Computed values

| Crystal | Symmetry | System | Functional | Electron affinity [eV] |
|---|---|---|---|---|
| Pt2SnTiSe8 | Cm | two-dimensional crystal, 1 monolayer | optB88-vdW | 5.0 |
| CsHSe | - | slab model of the (100) surface, ca. 10 Å thick, in the ordered crystal's own setting, outermost Cs sites occupied by Tl | TASK | 1.5 |